DFT results

isolated system of one neutral beryllium atom and one neutral zinc atom, lowest electronic state found, relative to the separate atoms by scalar-relativistic LDA (remark: not checked against measurements) => interaction energy (2.4 Å apart) -0.311 eV
an isolated pair of neutral Si and Rb atoms, lowest electronic state found, relative to the separate atoms by scalar-relativistic ωB97M-V (remark: not checked against measurements) => interaction energy (0.5 Å apart) 1072.9 eV, interaction energy (0.6 Å apart) 606.0 eV, interaction energy (0.7 Å apart) 365.9 eV, interaction energy (0.8 Å apart) 237.8 eV, interaction energy (0.9 Å apart) 162.4 eV, interaction energy (1 Å apart) 112.7 eV